First-principles data

amorphous Si3N4 (4.3 NH2 and 4.3 NH per nm²) with WF6 chemisorbed at a surface N-H site as N-WF5* after loss of HF, H2 adsorbed, slab cell with a surface area of 1.16 nm² / r2SCAN+rVV10 (remark: one patch of a glass that a learned potential made; the precursor's own reaction is doubtful; the slab has a lower form) / nearest-neighbour distance from the molecule's H to surface N 2.92 angstrom / net Bader charge of the adsorbed molecule 0.00 e
AlN(0001) with three NH2 and one NH3 per four surface Al atoms, butylphosphonic acid adsorbed, slab cell with a surface area of 1.00 nm² / r2SCAN+rVV10 (remark: the polar slab has an unscreened field) / nearest-neighbour distance from the molecule's H to surface N 1.69 angstrom / nearest-neighbour distance from the molecule's O to surface H 1.86 angstrom / maximum relative elongation of the molecule's O–H bonds on adsorption 6 % / net Bader charge of the adsorbed molecule -0.12 e
amorphous HfO2 with 6.7 OH per nm², H2O adsorbed on a full inhibitor layer of butylamine (bound by BuNH2 + OH* → C4H10N* + H2O; 4.2 per nm²), 1.19 nm² cell / r2SCAN+rVV10 (remark: one patch of a glass that a learned potential made) / nearest-neighbour distance from the molecule's H to surface N 1.58 angstrom / nearest-neighbour distance from the molecule's O to surface H 1.63 angstrom / nearest-neighbour distance from the molecule's H to surface O 2.23 angstrom / maximum relative elongation of the molecule's O–H bonds on adsorption 9 % / net Bader charge of the adsorbed molecule -0.07 e